Computed values

| Compound | Symmetry | System | Theory | Remark | Result |
|---|---|---|---|---|---|
| Zr4ON | I41md, #109 | (100) slab, Zr-terminated, with Zr2ON beneath | r2SCAN | - | directionally averaged tensile surface stress 1.6 N/m |
| Ag2BiS3 (silver bismuth sulfide) | P-1, #2 | (-121) slab, terminated by 2 S (out of 3 S), with Ag4Bi2 beneath and, on the other side, terminated by S (out of 3 S), with 3 S beneath | r2SCAN | - | mean surface energy γ 0.31 J/m^2; mean surface stress (fxx + fyy)/2 (tension positive) 0.3 N/m |
| B-Ta2O5 | - | C incorporated on the O sublattice, on the 8f position with (x, y, z) = (0.11, 0.45, 0.97) | r2SCAN with HSE06 band edges | - | (4+/2+) thermodynamic transition level above the valence band edge 2.95 eV; (4+/2+) thermodynamic transition level below the conduction band edge 1.74 eV; (2+/+) thermodynamic transition level above the valence band edge 3.23 eV; (2+/+) thermodynamic transition level below the conduction band edge 1.46 eV |
| half-Heusler BiPdY | F-43m, #216 | N incorporated on the Bi sublattice, Δμ at the growth limit of lowest defect ΔHf | r2SCAN with HSE06 band edges | further charges may be stable | formation energy for EF in the middle of the band gap 4.10 eV |